{"formula": "silver copper sulfide", "sg": "No. 63", "case": "(100) surface plane, 7.8 Å thick layer", "xc": "DFT (PBEsol)", "electron affinity (EA) [eV]": 4.08}
{"formula": "cubic zirconium oxysulfide", "case": "(001) surface plane, 8.6 Å thick layer", "xc": "DFT (PBE)", "electron affinity (EA) [eV]": 2.95}